Se₀.₄₄Ge₀.₂₆As₀.₁₇Sb₀.₁₃ glass
functional: r²SCAN+rVV10
remark: a learned potential made the glass
mean Born charge (As): -0.17 e
mean Born charge (Ge): 2.15 e
mean Born charge (Sb): 2.05 e
mean Born charge (Se): -1.82 e